Computed values

At the r2SCAN level, vanadium interstitial in amorphous Ta40W35Si25 (initial guess: largest voids, structure relaxed, mean across sites) (remark: not checked against measurements; a learned potential made the glass; the glass settled further at some sites) shows an incorporation energy with respect to bulk V of 0.53 eV.
At the RPBE level, grain boundary diffusion of Si along the Σ5 (210)[001] symmetric tilt grain boundary in fcc Al (remark: the same calculation in r2SCAN missed its lab check) shows an energy of the segregated solute minus that at its most stable site in bulk Al of -0.29 eV.
At the harmonic transition-state theory on RPBE//rev-vdW-DF2 level, the reaction Rh(acac)(cod)* + O* → Rh(cod)* + CH3C(O)2CHC(CH3)O* on Rh(111) precovered with 5.1 O per nm² (1.57 nm² cell, acac: acetylacetonate, cod: 1,5-cyclooctadiene) (remark: the barrier may be far too high, as the path may not begin at the reactant's lowest pose; the barrier may be too low, as DFT didn't follow the whole path; DFT didn't follow the whole path; may be too fast, as any rise to the separated fragments isn't counted) shows a lg(kf/s⁻¹) at 200 °C, site-normalised, unit coverages of -2.2, a lg(kf/s⁻¹) at 300 °C, site-normalised, unit coverages of 0.4 and a lg(kf/s⁻¹) at 400 °C, site-normalised, unit coverages of 2.3.
According to LAK on r²SCAN geometries, a Zn atom (bonded to 4 O; 3.97 Å from the defect) at interstitial H (charge -1; as H on metal; nearest metals Zn at 1.7 Å, Zn at 1.7 Å, Zn at 1.9 Å, Zn at 3.1 Å and Zn at 3.2 Å) in amorphous indium zinc oxide with an atomic In:Zn ratio of 1:5 (remark: such values missed their lab check; a learned potential made the glass; usually not the lowest form at this charge) has a ⁶⁷Zn C_Q of 21.0 MHz.
According to optB88-vdW//rev-vdW-DF2, the dissociation of adsorbed Si3H8 into adsorbed SiH3SiH2SiH2 and adsorbed H on the Si-terminated (111) surface of CoSi2 precovered with 3.4 ethylcyclopentadienyl (EtCp) per nm² (A = 1.49 nm²) (remark: the same calculation in rev-vdW-DF2 missed its lab check on clean surfaces' barriers; the layer has a lower arrangement that the search missed; the barrier may be too high, as the path starts above the reactants' lowest state) has an activation energy from the adsorbed reactant of 2.03 eV and a transition-state energy referenced to the vapor-phase reactant of 1.40 eV.
According to r2SCAN, monoclinic (P21/c) ZrO2 with Sn on 6.25% of the cation sites (clamped to the polar phase's (001) plane at 0% biaxial strain, in its own lowest orientation, one quasi-random Zr30Sn2O64 cell) (remark: not checked against measurements) has a relative energy with respect to the ferroelectric Pca2_1 film of -36.4 meV per formula unit.
According to r²SCAN ΔSCF, a Zn atom (neighbours O at 1.98, 2.00, 2.11, 2.24, 2.29 and 2.47 Å; nearest metal Zn at 2.87 Å) in amorphous gallium zinc oxide with an atomic Ga:Zn ratio of 2:1 (pristine, quenched model 3) (remark: not checked against measurements; a learned potential made the glass) has a XPS chemical shift ΔEb of the Zn 2p level relative to its mean in the defect-free film of 0.07 eV.
At the RPBE//rev-vdW-DF2 level, the reaction Ni(tmeda)Cl2* + Al* → Ni(tmeda)Cl* + AlCl* on Al/Ni-terminated NiAl(110) precovered with 12.2 Al per nm² (1.64 nm² cell, tmeda: tetramethylethylenediamine) (remark: the surface itself rearranges; the clean surface was searched harder than the layer; the clean surface's cell may differ in width) shows a TS energy shift, covered minus clean surface, gas-referenced of -0.79 eV.
At the DD-PBE0 on HSE06 geometries level, the S-vacancy pair (SP–VP) in ZB indium phosphide (charge +1, spin 1/2, about C1 symmetry, nucleus: In with 2 P at 2.63 to 2.71 Å and 2 In at 3.22 to 3.23 Å, 3.22 Å from the atom with the most spin) (remark: this charge is never the stable one; the isotropic part lacks core polarization) shows an isotropic part of the ¹¹⁵In hyperfine interaction of -214 MHz and a ¹¹⁵In anisotropic HF coupling A_aniso (A∥ = A_iso + 2A_aniso) of 59.3 MHz.
At the HSE06 level, Co replacing Y (CoY) in cubic yttrium oxide (space group #206) (Y site with 6 O ligands, mean bond length 2.28 Å, net spin moment 4 μB when the charge is 0 and 3 μB when it is -1) (remark: such energies were too low in their lab check) shows a vertical emission energy for radiative electron capture at charge state 0 of 2.38 eV and a vertical photoionisation energy for electron release from charge state -1 of 4.72 eV.
At the LDA level, perovskite SrZrO3 with 6 Sn for Zr in 8 formula units (one quasi-random cell, stress-free, space group P21/m, pseudocubic axes a ≤ b ≤ c, single domain at 0 K and fixed strain) (remark: not checked against measurements) shows a differential permittivity along a averaged over fields from −1 to +1 MV/cm of 19.8, an induced polarization along the a axis at E = 1 MV/cm of 1.66 μC/cm² and a Wst (1 MV/cm, E ∥ a) of 0.83 J/cm³.
According to r²SCAN+rVV10, the band of the skeletal bend at Si bonded to four O (mixed with the skeletal bend at O bonded to C and Si; the lower in wavenumber of 2 such; 5 modes per cell) at the reacting site after the step O-H* + Si(OEt)4 → O-Si(OEt)3* + EtOH on amorphous InGaZnO4 with 6.9 OH/nm² (simulation cell of 1.2 nm²) (remark: not checked against measurements; one small patch, and a learned potential made the glass; the product may have lower forms; less sure, as it couples to atoms that were held) has an IR band intensity per simulation cell (electric field along the surface normal) of 9.5 km/mol.
At the PBEsol ΔSCF on r²SCAN+rVV10 geometries level, a Cl atom (bonded to Ti of the surface; one of 2 alike) of intact adsorbed SOCl2 on TiN(100) (clean surface) (surface coverage 0.86 nm⁻²) (remark: not checked against measurements; partly dissociated, with a bond stretched by over 18%; at best metastable, as a reacted form is lower) shows a Cl 2p3/2 binding energy shift relative to Cl bonded to S in gas-phase SOCl2 (work function of the adsorbate-free surface added) of -5.24 eV.
According to HSE06, (Sc, P) co-doped monoclinic HfO2 (P21/c) with 3.12% Sc and 3.12% P on the cation sites (σ = 0, single SQS configuration, Hf30ScPO64) (remark: not checked against measurements) has a mean high-frequency relative permittivity of 4.18.
At the transition-state theory with Eckart tunneling on PBE0-D3(BJ)//ωB97X-D3(BJ) level, the gas-phase formation of Co(SiH3)Cl and SiH3Cl from CoCl2 and Si2H6 by silylation (remark: not checked against measurements) shows a decadic logarithm of the reaction rate constant in cm³ per molecule per second at 100 °C in the high-pressure limit of -22.7, a decadic logarithm of the reaction rate constant in cm³ per molecule per second at 200 °C in the high-pressure limit of -20.7, a decadic logarithm of the reaction rate constant in cm³ per molecule per second at 300 °C in the high-pressure limit of -19.4 and a decadic logarithm of the reaction rate constant in cm³ per molecule per second at 400 °C in the high-pressure limit of -18.4.
At the r2SCAN level, an O atom (bonded to 3 Ga; 3.63 Å from the defect) at an O vacancy holding one H (charge +1; as H on metal; the missing O was bonded to 3 Ga; nearest metals Ga at 1.9 Å, Ga at 2.1 Å, Ga at 2.1 Å, Ga at 3.0 Å and Ga at 3.2 Å) in Ga2O3 in the amorphous phase (remark: not checked against measurements; a learned potential made the glass; without the cell's charged background, about 0.2 eV higher per unit of positive charge; with the core hole its sign may differ) shows an O 1s binding energy shift without final-state effects, relative to the O average in the defect-free film of -0.77 eV and a defect-induced initial-state shift in the O 1s binding energy of the same atom of -0.04 eV.
At the r²SCAN on HSE06 geometries level, the Al-La pair (AlZr–LaZr) in ordered Hf0.5Zr0.5O2 (space group #7) (polar orthorhombic phase, Hf and Zr in alternate (001) planes, charge -1, spin 1/2, about C1 symmetry, nucleus: Al with 4 O at 1.82 to 1.87 Å, part of the defect, 2.82 Å from the atom with the most spin) (remark: this charge is never the stable one) shows a ²⁷Al quadrupolar coupling constant of -8.68 MHz and an integrated spin magnetization in the atom's Voronoi volume of -0.005 electrons.
According to HISS, a Ge vacancy near the interface of SiO2 on Si0.5Ge0.5(001) strained to Si (9.0 Å into the Si0.5Ge0.5 from interface 2, at a site bonded to 2 Ge + 2 Si) (remark: one site in one model; one charge is only metastable; the defect moves or rebonds away from this site; the same calculation in HSE06 missed its lab check) has a thermodynamic charge transition level ε(-3/-4) referenced to the Si0.5Ge0.5 valence band maximum of 1.63 eV.
According to r²SCAN+rVV10, a ferroelectric Pca2_1 Hf0.5Zr0.5O2(001) film sandwiched between Ti(0001) electrodes under short-circuit conditions (8 cation planes thick, ordered alloy, hcp Ti strained to fit the film, abrupt single-domain model, polarization counted from cubic fluorite, polarized from bottom to top, with one O moved from the film's outermost layer into the electrode at the top interface, one per 79 Å², neutral cell, planes counted from the interface that the polarization points away from) (remark: not checked against measurements; the film became distorted at an interface) has a layer-resolved defect-induced band shift vs. EF (cation layer 1) of 0.02 eV, a layer-resolved defect-induced band shift vs. EF (cation layer 2) of 0.06 eV, a layer-resolved defect-induced band shift vs. EF (cation layer 3) of 0.09 eV, a layer-resolved defect-induced band shift vs. EF (cation layer 4) of 0.12 eV, a layer-resolved defect-induced band shift vs. EF (cation layer 5) of 0.14 eV and a layer-resolved defect-induced band shift vs. EF (cation layer 6) of 0.16 eV.
At the r²SCAN molecular dynamics level, a primary knock-on aluminum atom in Al2O3 (alumina) (corundum lattice, 190-atom box at 0 K, 15.7 eV transferred to an atom with 6 bonds to O, knock-on direction roughly 3° from [000-1], 61° from heading straight at a bonded atom, Al atom 3.8 Å ahead lying 0.2 Å off the initial line of flight, single simulation) shows an excess potential energy over the defect-free crystal at t = 37.72 fs of 9.23 eV, an excess potential energy over the defect-free crystal at t = 53.31 fs of 8.91 eV, an excess potential energy over the defect-free crystal at t = 82.44 fs of 8.48 eV, an excess potential energy over the defect-free crystal at t = 119.94 fs of 7.57 eV, an excess potential energy over the defect-free crystal at t = 182.82 fs of 7.90 eV and an excess potential energy over the defect-free crystal at t = 272.82 fs of 6.79 eV.
At the HSE06 ΔSCF on r²SCAN+rVV10 geometries level, an N atom (in C4H12HfN2; bonded to 2 C and Hf) of the adsorbed product of the step Hf(NMe2)3* → Hf(NMe2)2* + NMe2* (earlier: Hf(NMe2)4 dissociates at its bond to NMe2) on clean anatase TiO2(101) surface (surface coverage 0.86 nm⁻²) (remark: its lab check passed, but had no case like this; the product may have lower forms) shows an EB(N 1s) (adsorbate-free surface E_vac = 0, calibrated to one experimental line) of 402.99 eV.
According to PBEsol, the band of the Hf-O stretch of O bonded to Hf and Mo (mixed with the antisymmetric Hf-O stretch of OH bonded to two Hf; one mode per cell) at the reacting site after the step O-H* + MoO2Cl2 → O-MoO2Cl* + HCl on (001) facet of monoclinic HfO2 hydroxylated to 7.6 bridging OH sites per nm² (simulation cell of 1.1 nm²) (remark: not checked against measurements; the product may have lower forms; less sure, as it couples to atoms that were held) has an IR band intensity per simulation cell (electric field along the surface normal) of 2.7 km/mol.
At the transition-state theory on PBEsol level, a single adatom of Hf at a step of type A (square microfacet) on Ti(0001) (remark: the same calculation in r2SCAN+rVV10 missed its lab check on barriers; the program warned about an electronic state; the prefactor is assumed, and may be tenfold off) shows an interlayer mass-transport rate per path, exchange mechanism, downward, at 25 °C of 3800 s⁻¹, an interlayer mass-transport rate per path, exchange mechanism, downward, at 100 °C of 210000 s⁻¹, an interlayer mass-transport rate per path, exchange mechanism, downward, at 250 °C of 2.1e+07 s⁻¹ and an interlayer mass-transport rate per path, exchange mechanism, downward, at 400 °C of 2.6e+08 s⁻¹.
At the HISS level, interstitial O near the interface of Al2O3 on cation-terminated In0.5Ga0.5As(001) (5.8 Å into the amorphous Al2O3 from interface 1, the upper cation-terminated (001) face of In0.5Ga0.5As against Al2O3, bonded to 2 Al + 1 O at charge 0, bonded to 3 Al at charge -2, Fermi level at the VBM of In0.5Ga0.5As, against O2 molecules) (remark: one site in one model; not checked against measurements) shows a ΔEf, charge state 0 of 1.14 eV.